Simulation summary

[ωB97M-V//r2SCAN+rVV10] amorphous SiO2 with 4.1 OH per nm², reaction O-H* + Hf(NMe2)4 → O-Hf(NMe2)3* + HNMe2 (Hf(NMe2)4 = tetrakis(dimethylamido)hafnium) at a full inhibitor layer of butyl(dimethylamino)dimethylsilane (bound by SiMe2(nBu)(NMe2) + H* → SiC6H15* + C2H7N; 2.1 per nm²), 1.45 nm² cell (remark: not checked against measurements; from a constrained structure, not a true saddle; one patch of a glass that a learned potential made; the slab has a lower form; the true top may be higher): apparent activation energy relative to the separated reactants = -0.16 eV, activation barrier relative to the adsorbed state = 0.76 eV
[rev-vdW-DF2//r2SCAN+rVV10] bare (100) face of TiN, reaction Mo(NtBu)2(NMe2)2 → Mo(NtBu)2(NMe2)* + NMe2* (Mo(NtBu)2(NMe2)2 = bis(tert-butylimido)bis(dimethylamido)molybdenum) at a full inhibitor layer of butanal (bound by butanal → C4H7O* + ½ H2; 5.6 per nm²), 1.78 nm² surface unit cell (remark: not checked against measurements; from a constrained structure, not a true saddle; the inhibitors move aside, over an unknown barrier): apparent activation energy relative to the separated reactants = 4.30 eV, change in transition-state energy due to the inhibitor (inhibited − uninhibited, most favorable site on each) = 6.48 eV
[rev-vdW-DF2 on r2SCAN+rVV10 geometries] a-LaAlO3, reaction La-O + H2O → La-OH + H-O of one molecule with one La-O bond, at one representative 2.48 Å La–O bond, attacked La coordinated by 8 O, leaving O by 4 La at 94°, 98° and 147° to that bond (remark: barely checked against measurements; a learned potential made the glass; other bonds change too; probably about 0.2 eV too low, to judge by coupled cluster on molecules; the search is unsure in glasses with a metal; the attacked bond doesn't fully break): ETS (vs. free gas + empty glass) = 0.10 eV, Ea (from the molecule's lowest state next to the bond) = 0.17 eV
[r2SCAN+rVV10] pristine Ru(0001), reaction [C3H8N]* + HfCp(NMe2)3 → NMe2* + [C3H8N]Hf(C5H5)(NMe2)2* (HfCp(NMe2)3 = (cyclopentadienyl)tris(dimethylamido)hafnium) at a full inhibitor layer of trimethylamine (bound by NMe3 → C3H8N* + ½ H2; 3.2 per nm²), 1.57 nm² surface unit cell (remark: not checked against measurements; an unconfirmed saddle): apparent activation energy relative to the separated reactants = 1.58 eV, activation barrier relative to the adsorbed state = 2.45 eV
[optB88-vdW//r2SCAN+rVV10] pristine W(110), reaction HfCp(NMe2)3 → C11H22HfN3* + H* (by C-H scission; HfCp(NMe2)3 = (cyclopentadienyl)tris(dimethylamido)hafnium) at a full inhibitor layer of 2,2,6,6-tetramethyl-3,5-heptanedione (enol) (bound by Hthd → C11H19O2* + ½ H2; 1.3 per nm²), 1.48 nm² surface unit cell (remark: not checked against measurements): apparent activation energy relative to the separated reactants = 0.18 eV, activation barrier relative to the adsorbed state = 1.11 eV, change in transition-state energy due to the inhibitor (inhibited − uninhibited, most favorable site on each) = 2.70 eV
[HSE06-D3(BJ)//r2SCAN+rVV10] non-crystalline TiO2 with 4.1 surface OH groups per square nanometer, reaction O-H* + MoCl5 → O-MoCl4* + HCl at a full inhibitor layer of butylphosphonic acid (bound by BuPO3H2 + OH* → PC4H10O3* + H2O; 3.4 per nm²), 1.46 nm² surface unit cell (remark: not checked against measurements; from a constrained structure, not a true saddle; one patch of a glass that a learned potential made): apparent activation energy relative to the separated reactants = 1.78 eV, activation barrier relative to the adsorbed state = 2.69 eV, change in transition-state energy due to the inhibitor (inhibited − uninhibited, most favorable site on each) = 2.90 eV
[r2SCAN on r2SCAN+rVV10 geometries] phosphosilicate glass (P/Si molar ratio 0.125, simulated as Si32P4O74), reaction P=O + NH3 → P(NH2)-OH of one molecule with one P=O bond, selected typical bond: 1.46 Å, bonds from target P to O: 1.46, 1.55, 1.57 and 1.57 Å, coordination of the double-bond O: 1 P (remark: barely checked against measurements; the glass is a bond-switching model; probably about 0.2 eV too low, to judge by coupled cluster on molecules): ETS (vs. free gas + empty glass) = 1.69 eV
[rev-vdW-DF2//r2SCAN+rVV10] amorphous Al2O3 with 7.2 OH per nm², reaction O-[C3H7Cl2Si]* + MoCl5 → O-MoCl4* + [C3H7Cl2Si]Cl at a full inhibitor layer of trichloro(propyl)silane (bound by Si(nPr)Cl3 + H* → SiC3H7Cl2* + HCl; 2.7 per nm²), less one molecule per cell,, 1.11 nm² cell (remark: not checked against measurements; an unconfirmed saddle; one patch of a glass that a learned potential made; the slab has a lower form): apparent activation energy relative to the separated reactants = 0.37 eV, activation barrier relative to the adsorbed state = 1.52 eV
[rev-vdW-DF2//r2SCAN+rVV10] amorphous Si3N4 with 4.3 NH2 and 4.3 NH per nm², reaction [C5H9O2]* + HfCl4 → Cl* + [C5H9O2]HfCl3 at a full inhibitor layer of pivalic acid (bound by tBuCOOH + NH2* → C5H9O2* + NH3; 3.4 per nm²), 1.16 nm² cell (remark: not checked against measurements; from a constrained structure, not a true saddle; its edge-sharing tetrahedra may be unusually reactive; one patch of a glass that a learned potential made; the slab has a lower form): apparent activation energy relative to the separated reactants = 3.47 eV, activation barrier relative to the adsorbed state = 3.80 eV
[optB88-vdW//r2SCAN+rVV10] bare Cu(111), reaction [C6H4N3]* + Hf(NMe2)4 → NMe2* + [C6H4N3]Hf(NMe2)3* (Hf(NMe2)4 = tetrakis(dimethylamido)hafnium) at a full inhibitor layer of benzotriazole (bound by benzotriazole → C6H4N3* + ½ H2; 4.7 per nm²), less one molecule per cell,, 1.48 nm² cell (remark: not checked against measurements; an unconfirmed saddle): apparent activation energy relative to the separated reactants = 1.16 eV, activation barrier relative to the adsorbed state = 2.05 eV
[r2SCAN+rVV10] pristine Mo(110), reaction [C4H9S]* + MoOF4 → F* + [C4H9S]MoOF3* at a full inhibitor layer of butanethiol (bound by BuSH → C4H9S* + ½ H2; 5.9 per nm²), less one molecule per cell,, 1.54 nm² surface unit cell (remark: not checked against measurements; a structure isn't fully relaxed; from a constrained structure, not a true saddle; the top may be a constrained point on the way into the layer): apparent activation energy relative to the separated reactants = -1.60 eV
[HSE06-D3(BJ)//r2SCAN+rVV10] amorphous WO3 with 4.1 OH per nm² (a model of tungsten's native oxide), reaction O-[C3H9Si]* + HfCl4 → O-HfCl3* + [C3H9Si]Cl at a full inhibitor layer of (dimethylamino)trimethylsilane (bound by SiMe3(NMe2) + H* → SiC3H9* + C2H7N; 2.7 per nm²), less one molecule per cell,, 1.46 nm² cell (remark: not checked against measurements; one patch of a glass that a learned potential made): apparent activation energy relative to the separated reactants = 1.00 eV, activation barrier relative to the adsorbed state = 2.29 eV, ΔE, separated reactants → adsorbed products = -0.83 eV, reaction energy between isolated reactants and isolated products = -0.19 eV
[rev-vdW-DF2//r2SCAN+rVV10] amorphous Ta2O5 with 4.7 OH per nm², reaction O-H* + HfCl4 → O-HfCl3* + HCl at a full inhibitor layer of butylphosphonic acid (bound by BuPO3H2 + OH* → PC4H10O3* + H2O; 4.7 per nm²), less one molecule per cell,, 1.27 nm² cell (remark: not checked against measurements; an unconfirmed saddle; one patch of a glass that a learned potential made; the reference layer relaxed to a lower form; the slab has a lower form): apparent activation energy relative to the separated reactants = 0.73 eV, activation barrier relative to the adsorbed state = 2.09 eV, change in transition-state energy due to the inhibitor (inhibited − uninhibited, most favorable site on each) = 1.87 eV
[r2SCAN+rVV10] non-crystalline HfO2 with 6.7 surface OH groups per square nanometer, reaction HfCl4 → HfCl3* + Cl* at a full inhibitor layer of trimethoxy(propyl)silane (bound by Si(nPr)(OMe)3 + H* → SiC5H13O2* + CH4O; 2.5 per nm²), 1.19 nm² surface unit cell (remark: not checked against measurements; from a constrained structure, not a true saddle; one patch of a glass that a learned potential made; the top may be a constrained point on the way into the layer): apparent activation energy relative to the separated reactants = -0.45 eV, change in transition-state energy due to the inhibitor (inhibited − uninhibited, most favorable site on each) = 1.83 eV
[r2SCAN+rVV10] Si27C18O45H54 supercell representing low-k OSG (SiCOH) with 2 terminal methyls per 3 Si, reaction Si-CH3 + H2 → Si-H + CH4 of one molecule with one Si-CH3 bond, 3 typical bonds, averaged (remark: barely checked against measurements; the glass is a bond-switching model; probably about 0.2 eV too low, to judge by coupled cluster on molecules): ETS (vs. free gas + empty glass) = 2.97 eV, Ea (from the molecule's lowest state next to the bond) = 3.05 eV
[PBE0-D3(BJ) on r2SCAN+rVV10 geometries] fluorosilicate glass (SiOF) with 7 atomic percent fluorine (model composition Si36F8O68), reaction Si-O + H2 → Si-H + H-O of one molecule with one Si-O bond, scission of a representative 1.62 Å bond, with 4 O around the attacked silicon and 2 Si subtending 128° at the leaving oxygen (remark: barely checked against measurements; the glass is a bond-switching model; probably about 0.2 eV too low, to judge by coupled cluster on molecules; a higher saddle may lie on the way): ETS (vs. free gas + empty glass) = 2.64 eV, Ea (from the molecule's lowest state next to the bond) = 2.79 eV